DFT results

Within HISS, monoclinic PdNaCsO$_{2}$ (space group No. 12) is found to have a m$_{e}$* of 0.68 m₀.